First-principles data

compound, space group, system, method, remark, result
adsorbate-free 4H-SiC(11-20) surface, -, "C atom (in C5H7O2; bonded to O and 3 C; one of 2 alike) of reacted acetylacetone (enol) (split into C5H7O2 (on C and Si) and H (on C)), areal coverage of 0.93 per square nanometer", PBEsol ΔSCF on r2SCAN+rVV10 geometries, not checked against measurements; other products may be lower, "C 1s binding energy shift referenced to the C bonded to O and 2 C in gas-phase Hacac, C-O bond length 1.25 Å, C-C bond lengths 1.43 to 1.50 Å -1.63 eV"
a-InGaZnO (In:Ga:Zn = 4:1:1), -, "O atom (bonded to 2 In and 1 Ga; 3.09 Å from the defect) at interstitial H (charge +1; as a hydroxyl; nearest metals Ga at 2.7 Å, In at 2.7 Å, In at 2.8 Å, In at 2.9 Å and In at 3.0 Å)", LAK on r2SCAN geometries, such values missed their lab check; a learned potential made the glass; includes a lasting rearrangement of the glass, C_Q(¹⁷O) 5.42 MHz
monoclinic zirconia, -, "defect pair of F replacing O and Ga replacing Zr (F(O)–Ga(Zr)), charge +1, spin 1/2, on the O site with 3 Zr at a mean 2.09 Å, about C1 symmetry, nucleus: Zr with 7 O at 2.04 to 2.33 Å, 2.33 Å from the atom with the most spin", PBEsol on HSE06 geometries, "a lower, rearranged state exists; the isotropic part lacks core polarization", ⁹¹Zr dipolar hyperfine term T (A∥ = a_iso + 2T) 0.18 MHz
beta-silicon nitride, P6_3/m, "Se replacing N (Se(N)), N 2c site on the threefold axis, -1 charge state, free-carrier scattering neglected, defect concentration 1 × 10²⁰ cm⁻³", HSE06 (partly with r2SCAN force constants) + T-matrix and Boltzmann transport, the same calculation in r2SCAN missed its lab check on dopants that give free carriers; this method makes the pure crystal's conductivity far too high, mean phonon-defect scattering rate at 2 THz (mass perturbation only) 0.84 ns⁻¹; mean phonon-defect scattering rate at 3 THz (mass perturbation only) 7.3 ns⁻¹; mean phonon-defect scattering rate at 4 THz (mass perturbation only) 29 ns⁻¹; mean phonon-defect scattering rate at 6 THz (mass perturbation only) 130 ns⁻¹; mean phonon-defect scattering rate at 8 THz (mass perturbation only) 73 ns⁻¹; mean phonon-defect scattering rate at 12 THz (mass perturbation only) 48 ns⁻¹
"Sn(NMe2)4 adsorbed on Si(100)-(2×1), with one NH2 and one H on each dimer, and every NH2 on the same side of the row", -, "coverage 0.85 per nm², intact", r2SCAN+rVV10, not checked against measurements, ΔE_ads (negative means binding) -0.83 eV
(101)-oriented alpha-cristobalite SiO2 with 4.9 Q3 Si-OH surface sites per nm², -, "band of the bend of OH bonded to Si (mixed with the Si-O stretch of OH bonded to Si; motion of the slab's own bonds; the higher in wavenumber of 2 such; one mode per cell) at the reacting site after the step O-SiMe3* + [AlMe2(OiPr)]2 → O-Al2Me3(OiPr)2* + SiMe4 (earlier: SiMe3(NMe2) binds at O-H and loses NMe2 as HNMe2), lateral cell size 1.6 nm²", r2SCAN+rVV10, the product may have lower forms, contribution of the assigned motion to the band 43 %
trinickel silicide (Ni3Si), Pm-3m, "vacancy-assisted K migration, occupying the Ni lattice site, associated with a missing Ni atom", optB86b-vdW on r2SCAN geometries, not checked against measurements; activation energies built on it missed their lab check, "activation energy for migration in three dimensions 2.08 eV; highest transition-state energy among the impurity hops, referenced to the ground-state impurity–vacancy complex 2.08 eV"
scission of surface-bound Al(CH3)2Cl into surface-bound Al(CH3)Cl and CH3 on the Al/Ru termination of RuAl(110), -, -, harmonic transition-state theory on optB88-vdW//rev-vdW-DF2, the same calculation in rev-vdW-DF2 missed its lab check on barriers; it probably has a faster way to split, "log10 of the forward rate constant in s⁻¹ at 200 °C 11.6; log10 of the forward rate constant in s⁻¹ at 300 °C 11.8; log10 of the forward rate constant in s⁻¹ at 400 °C 11.9; log10 kb (s⁻¹ per site, unit coverages) at 300 °C 10.3; reactive sticking coefficient at 300 °C (log10) 0.0"
reaction Al(EtCp)Cl2* → Al(EtCp)Cl* + Cl* on Al-terminated Ni2Al3(10-11), -, -, optB88-vdW//rev-vdW-DF2, this method puts whole depositions too far uphill, "reaction energy E_rxn, non-interacting separate adsorbates -0.08 eV"
alpha-quartz germanium dioxide, P3_121, "Mg replacing Ge (Mg(Ge)), net magnetization 4 μB (q = +2), 3 μB (q = +1), metastable geometry for q = +1", r²SCAN, it has rearranged away from the named sites; the same atoms are lower as another defect; the spin is unsure; one charge would lose its carrier to a band; from an extrapolated curve; such values missed their lab check, "lattice relaxation energy in charge state +2, starting from the relaxed structure of charge state +1 0.58 eV"
ceria (CeO2), Fm-3m, "mode I cleavage on (110), fluorite structure, cleaved between atomic layers 1.92 Å apart, both surfaces terminated by Ce and O", r2SCAN+rVV10 on r2SCAN geometries, not checked against measurements, "unrelaxed cleavage energy (total for both faces) 3.41 J/m2; critical stress σc for rigid cleavage, estimated at the r²SCAN peak-stress opening 21.8 GPa"
monoclinic gallium oxide, -, "defect pair of In replacing Ga and Zn replacing Ga (In(Ga)–Zn(Ga)), charge 0, spin 1/2, on the Ga site with 4 O at a mean 1.84 Å and the Ga site with 6 O at a mean 2.00 Å, about Cs symmetry, nucleus: Ga with 6 O at 1.88 to 2.10 Å, 4.35 Å from the atom with the most spin, mean of 2 alike", PBEsol on HSE06 geometries, "the sign means little, as η is near 1", ⁶⁹Ga quadrupolar coupling constant CQ -16.3 MHz
reaction Sc(N(CH3)2)3* → Sc(N(CH3)2)2* + N(CH3)2* on Al/Sc-terminated Al3Sc(111) precovered with 6.9 CH3 per nm², -, simulation cell of 2.03 nm² in the surface plane, rev-vdW-DF2, this method missed its lab check on clean surfaces' barriers; getting through the layer probably has a higher barrier, "forward barrier Ea,fwd, referenced to the adsorbed reactant 0.89 eV; apparent activation barrier, referenced to the gas-phase reactant -0.32 eV"
"perovskite BaTiO3:Sr,Hf (2 Sr_Ba + 2 Hf_Ti per 8 f.u.)", -, "one special quasirandom structure, relaxed to σ = 0, space group Cm, pseudocubic a ≤ b ≤ c, single-domain, T = 0 K, constant strain", PBEsol, "the same calculation in r2SCAN+rVV10 missed its lab check; the cell is polar, so this may be a frozen ferroelectric's response", "large-signal permittivity along b over ±1 MV/cm 65.5; induced polarization along b at 1 MV/cm (stiffer sense) 4.49 μC/cm2; b-axis energy storage density (ESD) at 1 MV/cm in the stiffer sense 2.17 J/cm³; ΔPb from 0 to 1 MV/cm (E ∥ b, softer sense) 6.93 μC/cm2; stored energy density ∫E dP from 0 to 1 MV/cm along b, on the softer side of the P–E curve 4.02 J/cm³"
a-InGaZnO (In:Ga:Zn = 5:1:6), -, "O atom (bonded to 1 In and 2 Zn; to 2 In and 2 Zn without the defect; 1.74 Å from the defect) at an O vacancy holding two H (charge +2; as one H on metal and a hydroxyl; the missing O was bonded to 2 In and 1 Ga; nearest metals Ga at 1.8 Å, In at 2.3 Å, In at 2.4 Å, Zn at 3.4 Å and Zn at 3.7 Å)", r²SCAN, "not checked against measurements; a learned potential made the glass; without the cell's charged background, about 0.2 eV higher per unit of positive charge; with the core hole its sign may differ", initial-state O 1s core-level binding energy shift relative to the O average in the defect-free film -0.07 eV; initial-state ΔBE(O 1s) vs. the same atom without the defect -0.09 eV
CH2CCH(a) → CH2(a) + CHC(a) at the Al-terminated NiAl(100) surface, -, -, r2SCAN+rVV10//rev-vdW-DF2, the same calculation in rev-vdW-DF2 missed its lab check, "forward barrier Ea,fwd, referenced to the adsorbed reactant 2.03 eV"
amorphous InZnO_x (In/Zn = 2/1), -, "O atom (bonded to 3 In and 1 Zn at 2.05 to 2.27 Å), quenched sample no. 4, free of defects", LAK on r2SCAN geometries, such values missed their lab check; a learned potential made the glass, C_Q(¹⁷O) 3.39 MHz
gas-phase dissociative ionization e⁻ + Ga(MeCp)Me → Ga(MeCp)⁺ + CH3 + 2 e⁻, -, -, CCSD(T)//ωB97X-D3(BJ), not checked against measurements, "Eth (thermochemical, 0 K) 8.26 eV"
zincblende cadmium telluride, F-43m, "Os replacing Cd (Os(Cd)), spin-polarized, total moment 1 μB at charge state +1 and 2 μB at charge state 0", r²SCAN, "the spin is unsure; from an extrapolated curve; such barriers missed their lab check, and real ones can be far lower", classical electron capture barrier at charge +1 from the configuration coordinate diagram 0.08 eV; classical hole capture barrier at charge 0 from the configuration coordinate diagram 0.44 eV
a-InGaZnO (In:Ga:Zn = 4:2:3), -, "Zn atom (bonded to 4 O; 2.89 Å from the defect) at an O vacancy with one H 3.4 Å away (charge -1; as H on metal; the missing O was bonded to 1 In, 1 Ga and 2 Zn; the metals nearest to the vacant site are In at 1.4 Å, In at 2.1 Å, In at 2.1 Å, Zn at 3.0 Å and Ga at 3.4 Å)", HSE06 on r2SCAN geometries, "such values missed their lab check; a learned potential made the glass; metals trap two of the electrons, and in HSE06 such forms are almost never as stable as charge +1", ⁶⁷Zn C_Q 37.6 MHz
the reaction BH2OC(CF3)(CHC(CF3)(O))* → BHOC(CF3)(CHC(CF3)(O))* + H* on Rh(100), -, -, harmonic transition-state theory on optB88-vdW//rev-vdW-DF2, the same calculation in rev-vdW-DF2 missed its lab check on barriers, "log10 kb (s⁻¹ per site, unit coverages) at 300 °C 9.3; reactive sticking coefficient at 300 °C (log10) 0.0"
wurtzite AlN, P63mc, "Tc on Al's site, net spin 0 μB at charge 0 and 1 μB at charge -1, in a metastable form at charge -1", HSE06, such values missed their lab check, "lattice relaxation energy in charge state 0, starting from the relaxed structure of charge state -1 0.79 eV; HR factor, q = 0, starting at the q = -1 geometry 12; ħΩ (charge 0, 0/-1 configuration coordinate) 57 meV; lattice relaxation energy in charge state -1, starting from the relaxed structure of charge state 0 0.74 eV; HR factor, q = -1, starting at the q = 0 geometry 12; ħΩ (charge -1, 0/-1 configuration coordinate) 53 meV"
VSi2, P6222, "F migration by the interstitial mechanism, in the fastest direction, along [001], under 1 bar each of HF and H2, as if the solution stayed dilute and no compound formed", PBEsol + harmonic transition-state theory on rescaled r2SCAN geometries and vibrations, not checked against measurements; reaching this path from the most stable site may cost more, common logarithm of the permeability coefficient in atoms per metre per second at 100 °C -45.7; common logarithm of the permeability coefficient in atoms per metre per second at 400 °C -17.5; common logarithm of the permeability coefficient in atoms per metre per second at 800 °C -4.3
Al7BN8, Cm, "Se replacing N (Se(N)), ordered alloy, 2a site coordinated by 1 B and 3 Al at an average distance of 1.83 Å, under the growth conditions most favorable for this defect, Δμ_Se = -1.34 eV and Δμ_N = -2.75 eV relative to the elemental phases", r2SCAN with HSE06 band edges, a lower state may be missing; the host itself is unstable; the chemical potentials are unsure; not converged with the cell's size; not checked against measurements, "defect formation energy ΔHD,q (q = +1, EF = EV) -0.42 eV; formation energy with the Fermi level at midgap 2.13 eV"
α-alumina, R-3c, "defect pair of Ca replacing Al and F replacing O (Ca(Al)–F(O)), lowest-energy structure taken separately for each charge", HSE06, the supercell may bias an open shell's anisotropy; not checked against measurements, "ΔE^f (q = +1, EF = Ev, hydrostatic, ΔV/V0 = -1.5%) 324 meV; ΔE^f (q = +1, EF = Ev, hydrostatic, ΔV/V0 = +1.5%) -323 meV; formation enthalpy change of the defect in charge state +1 with -2% equibiaxial strain in the (001) plane, Fermi energy at the valence-band edge 769 meV; formation enthalpy change of the defect in charge state +1 with +2% equibiaxial strain in the (001) plane, Fermi energy at the valence-band edge -564 meV; E_form(ε = -1%) − E_form(ε = 0), uniaxial σ ∥ [100], q = +1, EF = EV, lowest-energy orientation 87 meV; E_form(ε = +1%) − E_form(ε = 0), uniaxial σ ∥ [100], q = +1, EF = EV, lowest-energy orientation -151 meV"
an extra Rh atom in amorphous GeSe, -, "charge +3, Fermi level at mid-gap, mean over cells' lowest sites", r²SCAN, not checked against measurements; a learned potential made the glass, E_sol (ref. bulk Rh) -0.13 eV; solution energy relative to a free rhodium atom -5.53 eV
Ge•(Si₂Ge) dangling bond near the relaxed Si0.75Ge0.25(001)/SiO2 boundary, -, "1.4 Å into the Si0.75Ge0.25 from interface 1, total charge +1, reaction: Ge-H + H in a bond of the channel → bare Ge + H2", r²SCAN, one path at one site in one model; the reactants have a lower arrangement; the same calculation in HSE06 missed its lab check, E_initial w.r.t. isolated dangling bond (q = 0) + H2(g) + hole at the Si0.75Ge0.25 VB edge 0.35 eV
reaction Ru(EtCp)2* + O* → Ru(cyclo[C(CHCH3)CHCHCHCH])(EtCp)* + OH* on Ru(0001), -, -, harmonic transition-state theory on r2SCAN+rVV10//rev-vdW-DF2, "the same calculation in rev-vdW-DF2 missed its lab check on barriers; an adsorbate's ring lies on the surface, and has nearly left its metal; no saddle, and the path may rise further", "log10 kb (s⁻¹ per site, unit coverages) at 300 °C -12.4"
cubic gallium phosphide, -, "defect pair of Si replacing Ga and a P vacancy (Si(Ga)–V(P)), charge -1, spin 1/2, about C1 symmetry, nucleus: P with 4 Ga at 2.35 to 2.41 Å, 2.41 Å from the atom with the most spin", DD-PBE0 on HSE06 geometries, "a lower, rearranged state exists; the isotropic part lacks core polarization", ³¹P isotropic hyperfine interaction a_iso 149 MHz; b(³¹P) (A∥ = a + 2b) 19.9 MHz
"Mo(110), with half a layer of O in threefold hollows (2×1), then modified (added F: 7.2 per nm²)", -, "recoil ejection of MoO from the surface, kick along the outward normal to the group MoO as a whole with ligands that it shared with its neighbours, which has 10 Mo-Mo, 1 Mo-F, 1 Mo-O and 2 O-Mo bonds to the surface and whose Mo lies 1.42 Å below the highest atom, 1.12 nm² cell at 0 K, one trajectory after a recoil of 15.35 eV", r2SCAN molecular dynamics, -, potential energy change ΔV at 10.19 fs along the trajectory 2.61 eV; potential energy change ΔV at 22 fs along the trajectory 3.67 eV; potential energy change ΔV at 36.86 fs along the trajectory 5.80 eV; potential energy change ΔV at 50.81 fs along the trajectory 7.00 eV; potential energy change ΔV at 65.5 fs along the trajectory 6.49 eV; potential energy change ΔV at 84.01 fs along the trajectory 8.50 eV
bare Pt(111), -, "reaction NH2* → NH* + H* (ligand's decomposition on a metal; following NH3 → NH2* + H), 1.07 nm² cell", transition-state theory on RPBE//r2SCAN+rVV10, not checked against measurements; its electronic state is in doubt, base-10 logarithm of the barrier-crossing rate constant in s⁻¹ at 100 °C -2.8; base-10 logarithm of the barrier-crossing rate constant in s⁻¹ at 200 °C 0.6; base-10 logarithm of the barrier-crossing rate constant in s⁻¹ at 300 °C 2.8; base-10 logarithm of the barrier-crossing rate constant in s⁻¹ at 400 °C 4.3
borophosphosilicate glass with three B and two P to 14 Si (modelled as Si28B6P4O75), -, "reaction Si-O + CH3OH → Si-OCH3 + H-O of one molecule with one Si-O bond, at one 1.62 Å bond picked as typical, with the attacked Si bonded to 4 O, and the leaving O to 2 Si at an angle of 143° to the bond, with the molecule beside it, before it reacts", r2SCAN+rVV10, the glass is a bond-switching model, interatomic distance from the attacked Si center to the leaving-group O 1.62 Å; Si···O separation of the attacked centre and the guest molecule's O 2.97 Å; distance of the transferred hydrogen atom from the molecule's oxygen atom 0.97 Å; distance d(O–H) between the leaving and transferred atoms 3.06 Å